Calculated properties

Q: What does DFT-PBE give for Si11PC4 (space group Imm2)?
A: The length of lattice vector a is 6.837 angstrom, the b lattice parameter is 7.021 angstrom and the lattice constant c is 9.943 angstrom.

Q: What does DFT-PBEsol give for Ag2CeYSe4 (space group C2/m)?
A: The length of lattice vector a is 12.54 angstrom, the b lattice parameter is 4.198 angstrom, the lattice constant c is 7.259 angstrom, the volumetric mass density is 6.731 g cm⁻³, the mean nearest-neighbour distance is 2.809 angstrom and the β (conventional cell) is 100.9 deg.

Q: What does DFT-PBE give for Ge4SnC3 (space group P3m1)?
A: The length of lattice vector a is 3.514 angstrom and the lattice constant c is 12.12 angstrom.

Q: What does DFT-r2SCAN give for LuGaO3 (space group R3c)?
A: The length of lattice vector a is 5.333 angstrom, the lattice constant c is 13.59 angstrom, the volumetric mass density is 8.714 g cm⁻³, the mean nearest-neighbour distance is 1.987 angstrom and the minimum atomic pair distance r_min is 1.939 angstrom.
In the lab, LuGaO3 (phase not stated) shows a density of 8.8 g/cm³.